DFT results

clean NiO(100), etch step *Ni + *OH + HBr(g) → *Ni-Br + H2O(g) (HBr turning OH into H2O; once the site has reacted with 1 HBr), 1.38 nm^2 surface supercell by r²SCAN+rVV10 (remark: not checked against measurements; includes a rearrangement after desorption; no Hubbard U) => E_des(product) -0.09 eV
α-gallium(III) nitride, O interstitial (Oᵢ), defects of charge -2 at 1×10²⁰ cm⁻³, 300 K, single-mode relaxation time approximation, no scattering by free electrons or holes by PBEsol (partly with r²SCAN force constants) + T-matrix and Boltzmann transport (remark: the same calculation in r2SCAN missed its lab check on dopants that give free carriers; the defect's scattering is probably a little low) => frequency up to which the spectral thermal conductivity integrates to 50% of κ_lat 2.0 THz, phonon mean free path ℓ at which the normalised accumulated κ is 50% 750 nm
fluorinated α-phase Al₂O₃(0001) with 10.2 F per square nanometre, ligand transfer F* + SiHCl(CH3)2 → Cl* + SiHF(CH3)2, which hands Cl to a top Al atom (originally bonded to 2 O and 2 F), 1.37 nm^2 surface supercell by r²SCAN+rVV10 (remark: the starting site has a lower form) => Bader charge of the reacting Al at the TS 2.58 e, Bader charge of the reacting F at the TS -0.90 e, Bader charge of the reacting Si at the TS 2.88 e, Bader charge of the reacting Cl at the TS -0.76 e
amorphous HfO2 with 6.7 OH per nm², bis(ethylcyclopentadienyl)ruthenium adsorbed, 1.19 nm² cell, gas at 10 Pa by transition-state theory on optB88-vdW//r²SCAN+rVV10 (remark: not checked against measurements; crowded by its periodic images; one patch of a glass that a learned potential made) => log10 θ_mol,eq (fractional, non-reactive) at 250 °C -0.2
reaction SiHN(CH3)2* → N(CH3)2* + SiH* on Si/Ti-terminated C54-TiSi2(131) (axes a < b < c) by rev-vdW-DF2 (remark: this method missed its lab check) => activation energy (Ea) relative to the adsorbed reactant state 0.27 eV
cubic rocksalt (B1) GaN with zinc and titanium substituting 25% and 25% of the cations, respectively, cell and ions relaxed to zero stress, single Ga₂₄Zn₁₂Ti₁₂N₄₈ SQS cell by HSE06 on r²SCAN+rVV10 geometries (remark: not checked against measurements) => VBM relative to wurtzite, aligned at the anions 0.03 eV, CBM relative to wurtzite CBM (aligned at the anions) -0.29 eV
the gas-phase ion-pair formation e⁻ + GeCpCl3 → GeCl3⁻ + Cp⁺ + e⁻ by r²SCAN-D4//ωB97X-D3(BJ) (remark: not checked against measurements) => thermochemical threshold Eth(0 K) 6.79 eV
β-Ga₂O₃ (010) surface without adsorbates, C atom (in C5HF6O2; bonded to H and 2 C, and to Ga of the surface) of reacted hexafluoroacetylacetone (enol) (split into C5HF6O2 (on Ga and O) and H (on O)), surface concentration Γ = 0.73 nm⁻² by PBEsol ΔSCF on r²SCAN+rVV10 geometries (remark: its lab check passed, but had no case like this; the surface is metastable, as it has a lower form; other products may be lower) => EB(C 1s) (adsorbate-free surface E_vac = 0, calibrated to one experimental line) 290.51 eV